PBEsol+DMFT predicts that CaRu2Ni3 in P6/mmm has a largest long-lived d-shell local moment in the paramagnetic state of 0.356 Bohr magnetons, a highest instantaneous on-site magnetic moment of the d electrons of 1.546 Bohr magnetons and a quasiparticle mass enhancement factor m*/mb of 1.755.
HSE gives Pd3CuAgSb in Pmma, no. 51 (superlattice with a 2 + 2 repeat) a ΔHf of -0.37 eV atom⁻¹.
B1WC predicts that CsTbS2 in R-3m, no. 166 has a largest local magnetic moment (spin contribution) of 5.876 Bohr magnetons.
MACE-MPA-0+D3(BJ) (machine-learned potential) gives Cu2O3 in Fdd2, no. 43 a volume per atom of 10.2 Å^3/atom.
GGA-PBEsol gives BaCuSb in P63/mmc a volume per atom of 28.1 Å^3/atom.
HSE gives TiTaV2Ge2 in P4mm, no. 99 (remark: doubtful: it includes the strain energy of another functional's geometry) a ΔHf of -0.62 eV atom⁻¹.
r²SCAN gives ZrTaC2 in R-3m, no. 166 (superlattice with a 2 + 2 repeat) an elastic Debye temperature θD of 646.0 K.
r²SCAN gives InSn in P-3m1, no. 164 (superlattice with a 4 + 4 repeat) a density of states within about 0.4 eV of the Fermi energy of 0.505 states/eV per atom.